Calculated properties

LaPtAuIn (R3m) / r²SCAN / formation energy: -0.9 eV per atom